Calculated properties

formula; system; method; remark; activation energy of permeation (per atom, from triplet S2 gas) [eV]
an extra S atom in amorphous TaN; in one cell, at the highest saddle of the easiest endless path, with nearby atoms N 1.65, Ta 2.42, Ta 2.59, Ta 2.60, Ta 2.67, Ta 2.86, Ta 3.05, Ta 3.07 Å away, without zero-point energy; PBEsol on rescaled r²SCAN geometries; "not checked against measurements; the glass itself settled at a saddle, which makes this unsure; for H in metallic glasses such barriers are mostly above the measured ones; a learned potential made the glass"; 1.72